Simulation summary

* non-crystalline La0.5Bi0.39Hf0.11O1.555: r²SCAN+rVV10 (remark: a learned potential made the glass) harmonic vibrational heat capacity per unit mass at 100 K 0.148 J/(g K), harmonic vibrational heat capacity per unit mass at 150 K 0.200 J/(g K), harmonic vibrational heat capacity per unit mass at 200 K 0.235 J/(g K), harmonic vibrational heat capacity per unit mass at 250 K 0.259 J/(g K), harmonic vibrational heat capacity per unit mass at 300 K 0.275 J/(g K), harmonic vibrational heat capacity per unit mass at 400 K 0.294 J/(g K)
* a-Fe0.71Ge0.06B0.23: r²SCAN (remark: a learned potential made the glass) harmonic vibrational heat capacity per unit mass at 100 K 0.231 J/(g K), harmonic vibrational heat capacity per unit mass at 150 K 0.329 J/(g K), harmonic vibrational heat capacity per unit mass at 200 K 0.390 J/(g K), harmonic vibrational heat capacity per unit mass at 250 K 0.429 J/(g K), harmonic vibrational heat capacity per unit mass at 300 K 0.454 J/(g K), harmonic vibrational heat capacity per unit mass at 400 K 0.485 J/(g K)
* amorphous Ta67Si33 oxide: r²SCAN+rVV10 (remark: a learned potential made the glass) harmonic vibrational heat capacity per unit mass at 100 K 0.142 J/(g K), harmonic vibrational heat capacity per unit mass at 150 K 0.210 J/(g K), harmonic vibrational heat capacity per unit mass at 200 K 0.265 J/(g K), harmonic vibrational heat capacity per unit mass at 250 K 0.308 J/(g K), harmonic vibrational heat capacity per unit mass at 300 K 0.342 J/(g K), harmonic vibrational heat capacity per unit mass at 400 K 0.390 J/(g K)
* non-crystalline SiCaOxNy (Si:Ca = 76:24, O:N = 48:52): r²SCAN+rVV10 (remark: a learned potential made the glass) harmonic vibrational heat capacity per unit mass at 500 K 0.923 J/(g K), harmonic vibrational heat capacity per unit mass at 600 K 0.981 J/(g K)
* a-Co0.89P0.11: r²SCAN (remark: a learned potential made the glass; some cells are partly ordered) harmonic vibrational heat capacity per unit mass at 500 K 0.432 J/(g K), harmonic vibrational heat capacity per unit mass at 600 K 0.436 J/(g K)
* amorphous Sb33Ge14Te53: r²SCAN+rVV10 (remark: a learned potential made the glass) harmonic vibrational heat capacity per unit mass at 100 K 0.176 J/(g K), harmonic vibrational heat capacity per unit mass at 150 K 0.194 J/(g K), harmonic vibrational heat capacity per unit mass at 200 K 0.201 J/(g K), harmonic vibrational heat capacity per unit mass at 250 K 0.205 J/(g K), harmonic vibrational heat capacity per unit mass at 300 K 0.207 J/(g K), harmonic vibrational heat capacity per unit mass at 400 K 0.209 J/(g K)
* non-crystalline SiAlMgBOxNy (Si:Al:Mg:B = 61:15:13:11, O:N = 55:45): r²SCAN+rVV10 (remark: a learned potential made the glass) harmonic vibrational heat capacity per unit mass at 100 K 0.222 J/(g K), harmonic vibrational heat capacity per unit mass at 150 K 0.384 J/(g K), harmonic vibrational heat capacity per unit mass at 200 K 0.528 J/(g K), harmonic vibrational heat capacity per unit mass at 250 K 0.650 J/(g K), harmonic vibrational heat capacity per unit mass at 300 K 0.752 J/(g K), harmonic vibrational heat capacity per unit mass at 400 K 0.905 J/(g K)
* a-Co0.68Nb0.16Si0.16: r²SCAN (remark: a learned potential made the glass) harmonic vibrational heat capacity per unit mass at 100 K 0.217 J/(g K), harmonic vibrational heat capacity per unit mass at 150 K 0.298 J/(g K), harmonic vibrational heat capacity per unit mass at 200 K 0.341 J/(g K), harmonic vibrational heat capacity per unit mass at 250 K 0.366 J/(g K), harmonic vibrational heat capacity per unit mass at 300 K 0.381 J/(g K), harmonic vibrational heat capacity per unit mass at 400 K 0.397 J/(g K)
* amorphous Ge50Si11Sn9S30: r²SCAN+rVV10 (remark: a learned potential made the glass) harmonic vibrational heat capacity per unit mass at 500 K 0.402 J/(g K), harmonic vibrational heat capacity per unit mass at 600 K 0.407 J/(g K)
* amorphous N39H31Si30 at 2.412 g/cm³: r²SCAN+rVV10 (remark: a learned potential made the glass) harmonic vibrational heat capacity per unit mass at 500 K 1.19 J/(g K), harmonic vibrational heat capacity per unit mass at 600 K 1.29 J/(g K)
* amorphous C57H43 at 1.825 g/cm³: r²SCAN+rVV10 (remark: a learned potential made the glass) harmonic vibrational heat capacity per unit mass at 500 K 1.71 J/(g K), harmonic vibrational heat capacity per unit mass at 600 K 1.97 J/(g K)
* non-crystalline Ge0.18Te0.72Se0.1: r²SCAN+rVV10 (remark: a learned potential made the glass) harmonic vibrational heat capacity per unit mass at 100 K 0.177 J/(g K), harmonic vibrational heat capacity per unit mass at 150 K 0.198 J/(g K), harmonic vibrational heat capacity per unit mass at 200 K 0.207 J/(g K), harmonic vibrational heat capacity per unit mass at 250 K 0.212 J/(g K), harmonic vibrational heat capacity per unit mass at 300 K 0.215 J/(g K), harmonic vibrational heat capacity per unit mass at 400 K 0.217 J/(g K)
* non-crystalline SiLaAlOxNy (Si:La:Al = 67:19:14, O:N = 40:60): r²SCAN+rVV10 (remark: a learned potential made the glass) harmonic vibrational heat capacity per unit mass at 100 K 0.178 J/(g K), harmonic vibrational heat capacity per unit mass at 150 K 0.288 J/(g K), harmonic vibrational heat capacity per unit mass at 200 K 0.384 J/(g K), harmonic vibrational heat capacity per unit mass at 250 K 0.465 J/(g K), harmonic vibrational heat capacity per unit mass at 300 K 0.532 J/(g K), harmonic vibrational heat capacity per unit mass at 400 K 0.630 J/(g K)
* a-W0.76P0.24: r²SCAN (remark: a learned potential made the glass) harmonic vibrational heat capacity per unit mass at 100 K 0.104 J/(g K), harmonic vibrational heat capacity per unit mass at 150 K 0.129 J/(g K), harmonic vibrational heat capacity per unit mass at 200 K 0.143 J/(g K), harmonic vibrational heat capacity per unit mass at 250 K 0.151 J/(g K), harmonic vibrational heat capacity per unit mass at 300 K 0.156 J/(g K), harmonic vibrational heat capacity per unit mass at 400 K 0.162 J/(g K)
* amorphous Al67Si17La16 oxide: r²SCAN+rVV10 (remark: a learned potential made the glass) harmonic vibrational heat capacity per unit mass at 100 K 0.210 J/(g K), harmonic vibrational heat capacity per unit mass at 150 K 0.338 J/(g K), harmonic vibrational heat capacity per unit mass at 200 K 0.447 J/(g K), harmonic vibrational heat capacity per unit mass at 250 K 0.535 J/(g K), harmonic vibrational heat capacity per unit mass at 300 K 0.606 J/(g K), harmonic vibrational heat capacity per unit mass at 400 K 0.704 J/(g K)
* amorphous Fe62Cr20B18: r²SCAN (remark: a learned potential made the glass) harmonic vibrational heat capacity per unit mass at 100 K 0.240 J/(g K), harmonic vibrational heat capacity per unit mass at 150 K 0.341 J/(g K), harmonic vibrational heat capacity per unit mass at 200 K 0.400 J/(g K), harmonic vibrational heat capacity per unit mass at 250 K 0.437 J/(g K), harmonic vibrational heat capacity per unit mass at 300 K 0.461 J/(g K), harmonic vibrational heat capacity per unit mass at 400 K 0.488 J/(g K)
* non-crystalline Zr0.38Nb0.33Hf0.29O2.165: r²SCAN+rVV10 (remark: a learned potential made the glass) harmonic vibrational heat capacity per unit mass at 100 K 0.156 J/(g K), harmonic vibrational heat capacity per unit mass at 150 K 0.240 J/(g K), harmonic vibrational heat capacity per unit mass at 200 K 0.306 J/(g K), harmonic vibrational heat capacity per unit mass at 250 K 0.354 J/(g K), harmonic vibrational heat capacity per unit mass at 300 K 0.390 J/(g K), harmonic vibrational heat capacity per unit mass at 400 K 0.436 J/(g K)
* non-crystalline Na2O–SiO2 (20 mol% Na2O, 80 mol% SiO2): r²SCAN+rVV10 (remark: a learned potential made the glass) harmonic vibrational heat capacity per unit mass at 100 K 0.332 J/(g K), harmonic vibrational heat capacity per unit mass at 150 K 0.491 J/(g K), harmonic vibrational heat capacity per unit mass at 200 K 0.616 J/(g K), harmonic vibrational heat capacity per unit mass at 250 K 0.717 J/(g K), harmonic vibrational heat capacity per unit mass at 300 K 0.799 J/(g K), harmonic vibrational heat capacity per unit mass at 400 K 0.923 J/(g K)
* non-crystalline Al0.59Si0.33Sr0.08O1.625: r²SCAN+rVV10 (remark: a learned potential made the glass) harmonic vibrational heat capacity per unit mass at 500 K 0.919 J/(g K), harmonic vibrational heat capacity per unit mass at 600 K 0.971 J/(g K)
* non-crystalline LaAlHfZrOxNy (La:Al:Hf:Zr = 43:22:18:17, O:N = 54:46): r²SCAN+rVV10 (remark: a learned potential made the glass) harmonic vibrational heat capacity per unit mass at 500 K 0.397 J/(g K), harmonic vibrational heat capacity per unit mass at 600 K 0.409 J/(g K)
* a-Co0.69B0.31: r²SCAN (remark: a learned potential made the glass) harmonic vibrational heat capacity per unit mass at 500 K 0.524 J/(g K), harmonic vibrational heat capacity per unit mass at 600 K 0.536 J/(g K)
* a-Zr0.67Ni0.26Al0.07: r²SCAN (remark: a learned potential made the glass) harmonic vibrational heat capacity per unit mass at 500 K 0.313 J/(g K), harmonic vibrational heat capacity per unit mass at 600 K 0.315 J/(g K)
* non-crystalline SiAlOxNy (Si:Al = 66:34, O:N = 60:40): r²SCAN+rVV10 (remark: a learned potential made the glass) harmonic vibrational heat capacity per unit mass at 500 K 0.978 J/(g K), harmonic vibrational heat capacity per unit mass at 600 K 1.04 J/(g K)
* amorphous Sn45Zn40W15 oxide: r²SCAN+rVV10 (remark: a learned potential made the glass) harmonic vibrational heat capacity per unit mass at 500 K 0.453 J/(g K), harmonic vibrational heat capacity per unit mass at 600 K 0.468 J/(g K)